DFT results

Ca2BiO2(AsO4) (Cmc21), Pb on Bi's site, in the growth that favours it most; r2SCAN with HSE06 band edges; formation energy with the Fermi level at midgap: -0.04 eV
Zn4V2O9 (P21), Mn on Zn's site, site 2a at 0.28 0.7 0.39, in the growth that favours it most; r2SCAN with HSE06 band edges; E_form at the VBM (q = 0): 0.36 eV
HfAgAu (P4/mmm); DFT-r2SCAN; electric field gradient V_zz at Ag: -1.19 ×10²¹ V/m²; electric field gradient V_zz at Au: -2.83 ×10²¹ V/m²; gold electric field gradient (EFG) asymmetry parameter: 0.00; absolute value of eQV_zz/h at the gold nucleus: 37.5 MHz; highest pure quadrupole resonance frequency of gold: 18.7 MHz
R3m Sb2TeSe2(0001) on I4/mmm Ca2ZnN2(001); r2SCAN+rVV10 with HSE06 band edges (remark: this method missed its lab check); E_v(Sb₂TeSe₂) - E_v(Ca₂ZnN₂): -0.40 eV